First-principles data

Q: What does GGA-PBEsol give for Na2PO8Cl [P3, no. 143] (+3% uniaxial strain along [0001])?
A: The c-axis length is 10.60 Å, the density is 1.306 g/cm^3, the average nearest-neighbor distance ⟨d_NN⟩ is 1.617 Å, the shortest Cl–X distance (X in the first shell) is 1.455 Å and the longest Cl bond length in the first coordination shell is 1.455 Å.

Q: What does GGA-PBEsol give for L10 iron palladium (spins alternating (100) planes)?
A: The volume is 13.2 Å³/atom.

Q: What does GGA-PBE give for Ba2SbI [P4/mmm, no. 123] (+2.4% biaxial strain in the (001) plane)?
A: The calculated E_g is 0.00 eV.

Task: estimate the GGA-PBEsol result for Be3CdS2Se2 [R3m, no. 160].
Answer: hole conductivity effective mass (directional harmonic mean) 0.474 mₑ

Task: estimate the GFN1-xTB (tight binding) result for Si2GeSn [P3m1] (+3% uniaxial strain along [11-20]).
Answer: strain energy per atom 5.232 meV per atom and stress along the uniaxial loading direction (positive for tension) 2.190 GPa

Task: estimate the GGA-PBE result for NbCo2P [I4_1/amd, no. 141].
Answer: volume 12.5 Å³/atom

Task: estimate the GGA-PBEsol result for cadmium telluride [P6_422, no. 181] (-1% uniaxial strain along [0001]).
Answer: avg. transverse strain ε_T 0.440 %

Q: What does GGA-PBEsol give for CdGeAs2 [Cm]?
A: The volume is 25.7 Å³/atom.